Calculated properties

## SiO2(101) surface (α-cristobalite) bearing 4.9 OH/nm² as single silanols, reaction O-AlMe(OiPr)* + O → O-Al(OiPr)(CH2)* + OH (hydrogen abstraction by a radical; following O-H* + AlMe2(OiPr) → O-AlMe(OiPr)* + CH4; the grafted Al is bonded to one O and one OH of the surface), surface cell area 1.63 nm²
ωB97M-V//r2SCAN+rVV10 results
remark: not checked against measurements; a lower path may exist
activation barrier relative to the adsorbed state: 0.23 eV
E_TS − E(separated reactants): 0.22 eV
reverse barrier height with respect to the products in their adsorbed state: 0.39 eV
ΔE‡_overall, largest rise from any state to a subsequent one, desorption step included: 0.23 eV